Task: estimate the GGA-PBEsol result for hexagonal ScCu2In3 [P6/mmm] (remark: without LO-TO splitting).
Answer: highest optical phonon frequency at Γ 251 cm⁻¹

Q: What does r2SCAN meta-GGA give for tetragonal Ca4GeSe5 [I4] (remark: without LO-TO splitting)?
A: The highest optical phonon frequency at Γ is 208 cm⁻¹.